DFT results

formula; space group; system; method; remark; ionisation energy [eV]; expt.
stannite CuGaSe4Zn2; #121; (0 0 1) facet, outermost layer half a layer of Zn, subsurface 2 Se, from the bulk band edges; r²SCAN; -; 4.97; -
zinc sulfide (ZnS); #156; (11-20) facet, outermost layer ZnS, subsurface ZnS, from the bulk band edges; r²SCAN; -; 6.33; ZnS (phase not stated): ionisation energy = 7.5 eV
beryllium nitride (Be3N2); #206; (1 1 1) facet, outermost layer 3 Be, subsurface 3 Be and 6 Be, from the bulk band edges; r²SCAN; -; 4.67; -
half-Heusler PdSbSc; -; (1 0 0) facet, outermost layer ScSb, subsurface Pd, from the bulk band edges; r²SCAN; -; 3.75; -
barium iridium oxide Ba5Ir2O10; #20; (1 1 0) facet, outermost layer half a layer of Ba4O2, subsurface O, from the bulk band edges; r²SCAN; -; 2.87; -
calcium magnesium oxide Ca2MgO3; #164; (21-32) facet, outermost layer Ca2MgO3, subsurface Ca2MgO3, from the bulk band edges; r²SCAN; -; 4.53; -
cesium phosphide Cs2P3; #69; (0 0 1) facet, outermost layer half a layer of Cs, subsurface P, from the bulk band edges; HSE; The ionisation energy lies outside the usual range, so it may be wrong; 1.57; -
barium strontium oxide Ba2SrO3; #164; (10-11) facet, outermost layer half a layer of O, subsurface Ba, O and Sr, from the bulk band edges; r²SCAN; -; 3.60; -
AsBe2Ge2P3; #5; (1 0 0) facet, outermost layer half a layer of P, subsurface BeGe, from the bulk band edges; HSE; -; 5.85; -
Cu2MgS4Si; #31; (0 1 0) facet, outermost layer 2 S, subsurface 2 Cu, from the bulk band edges; HSE; -; 5.95; -
Mo2S3Se; #187; (0001) facet, outermost layer S, subsurface Mo, S and Se, from the bulk band edges; r2SCAN+rVV10; -; 5.44; -
barium magnesium osmium hydride BaMg2OsH8; #131; (1 0 2) facet, outermost layer half a layer of H, subsurface Ba, from the bulk band edges; r²SCAN; -; 4.57; -
orthorhombic dysprosium aluminate; -; (1 0 0) facet, outermost layer 2 O, subsurface Dy, from the bulk band edges; r²SCAN; 4f levels left out; 7.11; -
orthorhombic silver indium sulfide; -; (1 0 0) facet, outermost layer AgInS2, subsurface AgInS2 and AgInS2, from the bulk band edges; r²SCAN; -; 6.15; -
zinc-blende GeSi; -; (1 0 0) facet, outermost layer Si, subsurface Ge, from the bulk band edges; HSE; -; 5.16; -
Ba2SSe; #166; (10-17) facet, outermost layer half a layer of S, subsurface Ba, from the bulk band edges; HSE; -; 5.10; -
CsPO2S; P-1; (100) surface, ending in O over CsS, from the bulk band edges; r2SCAN+rVV10; -; 6.08; -
rubidium gadolinium copper sulfide RbGd2CuS4; #63; (1 0 0) facet, outermost layer RbGd2CuS4, subsurface RbGd2CuS4, from the bulk band edges; r²SCAN; -; 4.35; -
calcium gallium oxide Ca2Ga2O5; #46; (0 1 0) facet, outermost layer half a layer of O, subsurface O, from the bulk band edges; HSE; -; 7.39; -
strontium hexaaluminate (SrAl12O19); -; (10-12) facet, outermost layer O (out of AlO), subsurface half a layer of Al, AlO, O, 3 Al, Al2O8, O, 5 O, Sr, Al (out of AlO) and Al3O2, from the bulk band edges; HSE; -; 7.24; -
lead selenide (PbSe); #186; (10-10) facet, outermost layer Se, subsurface 2 Pb, from the bulk band edges; HSE; -; 4.73; -
Cs2MgCl4; Pnma; (001) surface, ending in Cs over 2 Cl, from the bulk band edges; HSE; -; 7.33; -
silver hexacyanocobaltate (Ag3Co(CN)6); #162; (0001) facet, outermost layer half a layer of Ag, subsurface 3 N, from the bulk band edges; HSE; -; 7.51; -
indium aluminum antimonide InAl3Sb4; #215; (1 1 0) facet, outermost layer Al2Sb2, subsurface InAlSb2, from the bulk band edges; HSE; -; 5.17; -